Simulation summary

According to r²SCAN, substitutional Hg on the Zn site (site 1 of 3) in tetragonal intermetallic Sr2PdAg3Zn4 in No. 115 (with 12.5% mercury) (remark: doubtful: a reported test of magnetic order or of stability may not show what is said of it) has a mean distance from the doped site to its 4 nearest neighbours of 2.801 Å.
At the r²SCAN level, substitutional Ge on the Al site in tetragonal intermetallic Co3PtAl4 in No. 123 (1 out of 16) shows a lattice constant a of 3.955 Å, a lattice constant c of 6.195 Å, a mean distance from the doped site to its 13 nearest neighbours of 2.628 Å and a change in volume per atom of 0.278 %.